orthorhombic Ti<sub>2</sub>VMoN<sub>2</sub> (Imm2) was studied in HSE, where its density of electronic states g(E) within roughly 0.2 eV on either side of the Fermi level equals 0.446 states/eV per atom.